DFT results

With PBEsol, we obtain for a single Cu adatom at a close-packed step on Cu(100) with 50% Mg in the edge row, at every other site (remark: the same calculation in r2SCAN+rVV10 missed its lab check on barriers; the adatom is metastable, as it's lower once it enters or rearranges the surface; the added element's arrangement is assumed) an Ea for hopping on the upper terrace of 0.642 eV, a migration barrier along the step bottom, by hopping of 0.581 eV, an energy barrier for an adatom at the upper step edge to hop down to the lower terrace of 0.741 eV, a ΔEES for the hopping mechanism, ETS(descent) − ETS(terrace) of 0.224 eV, an interlayer diffusion barrier by the exchange (push-out) mechanism, from the upper step edge of 0.207 eV and an Ehrlich–Schwoebel barrier for exchange (step-descent saddle energy minus terrace saddle energy) of -0.311 eV.